Calculated properties

MACE-MPA-0 (machine-learned potential) predicts that TeTi (No. 109) (lattice parameters set to HfTe values) has a lowest optical phonon frequency at Γ (imaginary shown as negative) of 86.01 1/cm.

GGA-PBEsol gives La<sub>2</sub>Rh (No. 166) (remark: doubtful: it relaxed to a cell whose proportions differ from the given one's by over 8%) a lowest optical phonon frequency at Γ (imaginary shown as negative) of 74.54 1/cm.

GFN1-xTB (tight binding) predicts that Nb<sub>11</sub>Os (No. 71) (at a pressure of 12 GPa) has a lowest optical phonon frequency at Γ (imaginary shown as negative) of 84.57 1/cm.

rVV10 gives S<sub>2</sub>Te<sub>4</sub>Ti<sub>3</sub> (No. 156) (at a pressure of 6 GPa) a lowest optical phonon frequency at Γ (imaginary shown as negative) of 33.96 1/cm.

GGA-PBEsol predicts that PbGe7 (R3) has a lowest optical phonon frequency at Γ (imaginary shown as negative) of 34.96 1/cm.

HSE gives ordered Mg<sub>0.4</sub>Zn<sub>0.6</sub>S<sub>0.8</sub>Se<sub>0.2</sub> (No. 160) a lowest optical phonon frequency at Γ (imaginary shown as negative) of 37.22 1/cm.

r²SCAN gives In3P2N (Imm2) a lowest optical phonon frequency at Γ (imaginary shown as negative) of 70.35 1/cm.

HSE predicts that RbAlPH (P63mc) (-3% biaxial strain in the (0001) plane) has a lowest optical phonon frequency at Γ (imaginary shown as negative) of 62.18 1/cm.